orthorhombic MgPtSi(101) surface [Pnma], Mg2Si termination above Pt by r2SCAN meta-GGA → work function 3.84 eV
HoH2 [Fm-3m], (110) surface, ending in HoH2 over HoH2 by r2SCAN meta-GGA → surface energy 1.28 J/m2